Simulation summary

Compound  Space group  Method  Magnetic moment per atom [μB/atom]
SiP  P-3c1  r²SCAN+rVV10  0.00